Simulation summary

solid Ni(C6H14NO)2 (C6H14NO has SMILES CN(C)C(C)(C)C[O-]), 4-formula-unit primitive cell of the Pbca molecular solid
functional: r2SCAN+rVV10//rev-vdW-DF2
remark: the same calculation in rev-vdW-DF2 missed its lab check on differences between like compounds
static sublimation energy (no vibrations): 136.9 kJ/mol
sublimation enthalpy at 298 K: 132.0 kJ/mol

Si(001)-(2×1) with all other surface sites capped by H, reaction SiH3Cl(g) → SiH2Cl* + H* (dissociative adsorption) at the two atoms of one dimer (bare Si and bare Si), 2.36 nm² simulation cell
functional: RPBE//r2SCAN+rVV10
remark: r2SCAN+rVV10 missed its lab check on barriers
activation barrier (from the adsorbed state): 0.12 eV
transition-state energy (relative to the separated reactants): 0.12 eV
reverse barrier: 1.90 eV

amorphous In-Ga-Zn-O (In:Ga:Zn = 3:2:1), O atom (neighbours Ga at 1.81 Å (which has 4 O), Zn at 1.98 Å (5 O), In at 2.09 Å (5 O); 2.96 Å from the defect) at an O vacancy (charge +2; the missing O was bonded to 3 In and 1 Ga; nearest metals Ga at 2.1 Å, In at 2.3 Å, In at 2.4 Å, In at 2.8 Å and Zn at 2.9 Å)
functional: HSE06 ΔSCF on r2SCAN geometries
remark: not checked against measurements; a learned potential made the glass; includes a lasting rearrangement of the glass; without the cell's charged background, about 0.2 eV higher per unit of positive charge
core-level O 1s binding-energy shift (relative to its element's mean in the defect-free film): -0.46 eV

loss of a C atom from CH₃CC* to the Si-terminated Mo₃Si(110) surface, leaving CH₃C* + C*
functional: rev-vdW-DF2
remark: not checked against measurements
reaction energy (each species adsorbed separately): 0.89 eV

conversion of Ti(CH₃CH(CH₂)CH₃)Br₃ to Ti(CH₃C(CH₂)CH₃)Br₃ + H (all species adsorbed) on the Al termination of Al₃Ti(110)
functional: RPBE//rev-vdW-DF2
remark: this method puts whole depositions too far uphill
reaction energy (each species adsorbed separately): 0.70 eV

reaction BOBr(g) → BO(g) + Br(g)
functional: CCSD(T)//ωB97X-D3(BJ)
remark: not checked against measurements
bond dissociation energy at 0 K: 4.31 eV

isolated neutral Ar–Ni atom pair, CM-frame energies, classical scattering off the repulsive wall of the lowest electronic state found
functional: scalar-relativistic r2SCAN
remark: not checked against measurements
momentum-transfer cross section (at 100 eV): 3.00 Å²
momentum-transfer cross section (at 300 eV): 1.80 Å²
momentum-transfer cross section (at 1000 eV): 0.969 Å²
momentum-transfer cross section (at 3000 eV): 0.465 Å²

monoclinic As₂Se₃, Cu interstitial
functional: HSE06
distance from the Cu atom to its nearest neighbour, Se (charge +1): 2.40 Å
distance from the Cu atom to its nearest neighbour, As (charge -1): 2.35 Å

BuSH adsorbed on β-Si3N4(0001) with 6.0 F and 6.0 NH per nm², molecular adsorption, coverage 0.67 nm⁻²
functional: r2SCAN+rVV10
shortest hydrogen bond (N-H···S, from the surface's H to the acceptor): 2.58 Å

gas-phase DEA channel SnH₂(CF₃) + e⁻ → SnH₂ + CF₃⁻
functional: ωB97M-V//ωB97X-D3(BJ)
remark: not checked against measurements
thermochemical threshold energy at 0 K: -0.12 eV

Mo2N [I41/amd], Ta migration by the interstitial mechanism
functional: PBEsol on r2SCAN geometries
remark: not checked against measurements; the host's order may not be its lowest; the perfect host can distort, which makes this less sure; the whole cell distorts, so it may depend on the cell's size; a lower, rearranged form of the interstitial may be missing
energy of the true interstitial above the lowest form, where it takes a host atom's site: 0.40 eV

Mn at the Σ9 (114)[11̄0] symmetric tilt grain boundary in fcc Cu, substitutional at Cu site, 0.92 solute atoms/nm²
functional: PBEsol + Landauer transport
remark: the same calculation in r2SCAN missed its lab check on pure metals' clean boundaries; a lower structure may exist; what a magnetic solute adds depends strongly on the functional; may not be converged
specific resistance of one spin channel alone (spin up): 0.242 fΩ m²
specific resistance of one spin channel alone (spin down): 0.389 fΩ m²

gaseous IrI(CO), name: carbonyliodoiridium
functional: ωB97X-D3(BJ)
remark: a ground state's spin is unsure
Hirshfeld charge on the Ir atom: 0.24 e
Hirshfeld charge on the I atom: -0.24 e
Hirshfeld charge on the carbonyl ligand: 0.00 e
Hirshfeld spin population on the Ir atom: 1.92
Hirshfeld spin population on the I atom: 0.05
Hirshfeld spin population on the carbonyl ligand: 0.03

hydroxylated monoclinic HfO2(-111), with 2.3 terminal OH and 2.3 bridging OH per nm², Cl atom (in Cl3Hf; bonded to Hf) of reacted HfCl4 (split into Cl3Hf (on Hf and O) and Cl (on Hf)), coverage 0.76 per nm²
functional: PBEsol ΔSCF on r2SCAN+rVV10 geometries
remark: not checked against measurements; other products may be lower
core-level Cl 2p3/2 binding-energy shift (relative to Cl bonded to Hf in gaseous HfCl4): -2.71 eV

SiO₂ [P3₁21], low-quartz structure, uniaxial strain ⊥ (112̄0), laterally clamped
functional: HSE06 on r2SCAN geometries
remark: not checked against measurements
ideal strength in uniaxial strain (estimated at r2SCAN's peak strain): 44.2 GPa

the 180° domain wall on (11-20) in wurtzite Zn0.917Mg0.083O, the armchair inversion boundary, one random arrangement of 240 sites
functional: HSE06 on r2SCAN+rVV10 geometries
remark: not checked against measurements
wall energy: 163 mJ/m²
mean barrier for the wall to move one step, held flat: 128 mJ/m²

the aqueous cleavage of the Ge-Ge bond of GeH2F-GeH3 (a cluster model of germanium) by OH⁻, 3 further explicit waters, etchant at 1 mol/L, associative path
functional: ωB97M-V/SMD//B3LYP-D4
remark: this method missed its lab check; ωB97M-V's barriers for Ge and SiGe are far above those from measured etch rates
gas-phase electronic part of the Gibbs energy barrier at 25 °C: 81.3 kJ/mol
continuum solvation part of the Gibbs energy barrier at 25 °C: 26.9 kJ/mol
zero-point part of the Gibbs energy barrier at 25 °C: -20.2 kJ/mol
thermal enthalpy part of the Gibbs energy barrier at 25 °C: 0.5 kJ/mol
entropic (-TΔS) part of the Gibbs energy barrier at 25 °C: -5.4 kJ/mol

free-standing (001)-cut slab of Pbca TiO₂ (brookite) containing 7 layers of metal atoms, hkl relative to a 9.2 Å × 5.4 Å × 5.1 Å cell, unpassivated
functional: r2SCAN+rVV10
remark: not checked against measurements
effective coordination number in cation layer 1 (counted from the surface, mean of both faces): 4.2
effective coordination number in cation layer 2 (counted from the surface, mean of both faces): 5.1
effective coordination number in cation layer 3 (counted from the surface, mean of both faces): 5.7
effective coordination number in cation layer 4 (counted from the surface, mean of both faces): 5.7

amorphous In-Ga-Zn-O (In:Ga:Zn = 2:2:1), Ga atom (neighbours O at 1.83, 1.86, 1.86 and 1.86 Å; nearest metal Zn at 2.87 Å; 2.44 Å from the defect) at interstitial H (charge +1; as a hydroxyl; nearest metals Ga at 2.4 Å, In at 2.5 Å, Zn at 2.8 Å, Ga at 2.9 Å and In at 3.4 Å)
functional: LAK on r2SCAN geometries
remark: such values missed their lab check; a learned potential made the glass
quadrupole coupling C_Q of ⁷¹Ga: -12.7 MHz
field-gradient asymmetry η: 0.26

(100) HfF₄ surface, reaction Hf(acac)3* + F* + Hacac(g) → Hf(acac)4* + HF(g) at a top Hf atom (originally bonded to 6 F), in-plane supercell area: 1.52 nm2
functional: r2SCAN+rVV10
remark: not checked against measurements; a state may be metastable; crowded by its periodic images
reaction energy of the ligand's uptake: 0.76 eV

Co [P6₃/mmc], cleavage through a sheet of Li on Co sites in the (0001) plane, 4.78 Li atoms/nm² (1 per 4 primitive surface cells), charge-neutral supercell, cleaved between atomic layers 1.98 Å apart
functional: PBEsol
rigid separation energy (at a rigid opening of 0.25 Å): 0.374 J/m²
rigid separation energy (at a rigid opening of 0.45 Å): 0.957 J/m²
rigid separation energy (at a rigid opening of 0.55 Å): 1.281 J/m²
rigid separation energy (at a rigid opening of 0.65 Å): 1.606 J/m²
rigid separation energy (at a rigid opening of 0.9 Å): 2.364 J/m²
rigid separation energy (at a rigid opening of 1.4 Å): 3.491 J/m²

the gas-phase dissociative ionization e⁻ + MoCl3(OiPr) → MoCl2(OiPr)⁺ + Cl + 2 e⁻
functional: B2GP-PLYP-D3(BJ)//ωB97X-D3(BJ)
remark: not checked against measurements
thermochemical threshold energy at 0 K: 11.08 eV

CHCHCCCHCH adspecies on the Si-terminated (011) surface of IrSi (cell axes b < a < c)
functional: r2SCAN+rVV10//rev-vdW-DF2
remark: the same calculation in rev-vdW-DF2 missed its lab check
formation energy (against CH4(g) and H2(g)): 7.44 eV

4H-SiC, Cl incorporated on the C sublattice neighboring a vacancy on the Si sublattice, 4H polytype, charge 0, spin 1/2, on the hexagonal site of C and the quasi-cubic site of Si, about C1 symmetry, nucleus: C with 3 Si at 1.79 to 1.80 Å, 3.37 Å from the atom with the most spin
functional: r2SCAN on HSE06 geometries
remark: in a test radical the isotropic part was over 25% off the all-electron value
isotropic ¹³C hyperfine coupling a: 36.0 MHz
axial ¹³C hyperfine coupling b (A∥ = a + 2b): 14.4 MHz